Simulation summary

[transition-state theory on r2SCAN+rVV10] clean Ru(0001) surface, reaction C3H7ClSi* → C3H7* + ClSi* at a full inhibitor layer of trichloro(propyl)silane (bound by Si(nPr)Cl3 → SiC3H7Cl* + 2 Cl*; 1.3 per nm²), 1.57 nm² periodic slab model (remark: this method missed its lab check on layers' densities and losses; a higher saddle may lie on the way; an unconfirmed saddle; the product can fall back, so it assumes a further step that takes 1 s; the products may lie far above their lowest places; with estimated vibrations): common logarithm of the net per-site reaction rate in s⁻¹ at 150 °C, competition from other reactions ignored = -3.2, common logarithm of the net per-site reaction rate in s⁻¹ at 250 °C, competition from other reactions ignored = -2.6, common logarithm of the net per-site reaction rate in s⁻¹ at 350 °C, competition from other reactions ignored = -2.2, common logarithm of the net per-site reaction rate in s⁻¹ at 450 °C, competition from other reactions ignored = -1.9
[r2SCAN+rVV10] bare Cu(111), (cyclopentadienyl)tris(dimethylamido)hafnium adsorbed on a full inhibitor layer of isopropanol (bound by iPrOH → C3H7O* + ½ H2; 3.4 per nm²), 1.48 nm² cell: minimum interatomic distance between Hf of the adsorbed molecule and H of the inhibitor layer = 3.01 angstrom, z(Hf, precursor) − z(top heavy atom, undisturbed layer) = 3.9 angstrom, net QTAIM (Bader) charge of the adsorbed species = 0.01 e
[transition-state theory on r2SCAN+rVV10] bare TiN(100) surface, Mo(CO)6 adsorbed on a full inhibitor layer of (dimethylamino)dimethyl(octyl)silane (bound by SiMe2(nOct)(NMe2) → SiC12H28N* + ½ H2; 1.1 per nm²), at a gas pressure of 10 Pa, in a 1.78 nm² simulation cell (remark: not checked against measurements; with estimated vibrations): log10(equilibrium coverage) of the molecularly adsorbed species at 250 °C, as a fraction of sites and with reactions neglected = -3.2
[transition-state theory on optB88-vdW//r2SCAN+rVV10] bare Mo(110), MoF6 adsorbed on a full inhibitor layer of butanal (bound by butanal → C4H7O* + ½ H2; 5.9 per nm²), 1.54 nm² cell (remark: not checked against measurements; each molecule is taken to wait as the bound ion; the adsorbed precursor is ionized, so this holds only at about one per cell; with estimated vibrations): Arrhenius activation energy for molecular desorption (400 °C) = 1.42 eV, log10 of the molecular desorption rate constant in s⁻¹ at 250 °C = 1.6, log10 of the molecular desorption rate constant in s⁻¹ at 400 °C = 4.7, log10 of the molecular desorption rate constant in s⁻¹ at 550 °C = 6.6
[transition-state theory on rev-vdW-DF2//r2SCAN+rVV10] methylated amorphous SiO2 (a model of SiOCH), with 2.8 Si-CH3 and 1.4 OH per nm², (1,3-cyclohexadiene)(methylcyclopentadienyl)iridium adsorbed on a full inhibitor layer of (dimethylamino)trimethylsilane (bound by SiMe3(NMe2) + H* → SiC3H9* + C2H7N; 0.7 per nm²), 1.45 nm² cell, gas at 10 Pa (remark: not checked against measurements; one patch of a glass that a learned potential made; the slab may have a lower form; with estimated vibrations): log10(equilibrium coverage) of the molecularly adsorbed species at 250 °C, as a fraction of sites and with reactions neglected = -9.3
[transition-state theory on r2SCAN+rVV10] hydroxylated monoclinic HfO2(-111), with 2.3 terminal OH and 2.3 bridging OH per nm², reaction O-H* + Hf(NEtMe)4 → O-Hf(NEtMe)3* + HNEtMe (Hf(NEtMe)4 = tetrakis(ethylmethylamido)hafnium), 1.31 nm² cell, gas at 10 Pa (remark: this method missed its lab check on sticking probabilities): common logarithm of the net per-site reaction rate in s⁻¹ at 150 °C, competition from other reactions ignored = 4.1, common logarithm of the net per-site reaction rate in s⁻¹ at 250 °C, competition from other reactions ignored = 4.1, common logarithm of the net per-site reaction rate in s⁻¹ at 350 °C, competition from other reactions ignored = 4.0, common logarithm of the net per-site reaction rate in s⁻¹ at 450 °C, competition from other reactions ignored = 4.0
[optB88-vdW//r2SCAN+rVV10] bare TiC(100), tetrakis(dimethylamido)hafnium adsorbed on a full inhibitor layer of butanethiol (bound by BuSH → C4H9S* + H*; 2.5 per nm²), 1.21 nm² cell (remark: not checked against measurements): energy of molecular adsorption, with negative values meaning bound = -1.19 eV
[transition-state theory on optB88-vdW//r2SCAN+rVV10] bare W(110), reaction MoCl5 → MoCl5* (between the inhibitors) at a full inhibitor layer of butanethiol (bound by BuSH → C4H9S* + ½ H2; 6.1 per nm²), less one molecule per cell,, 1.48 nm² cell, gas at 10 Pa (remark: not checked against measurements; from a constrained structure, not a true saddle; the adsorbed precursor is ionized, so this holds only at about one per cell; the inhibitors move aside, over an unknown barrier; the reference layer relaxed to a lower form; the top may be a constrained point on the way into the layer; with estimated vibrations): activation energy for reaction out of the adsorbed state from the Arrhenius equation at 400 °C = 0.75 eV, log10[k(400 °C)/s⁻¹] for the adsorbed precursor state reacting = 6.5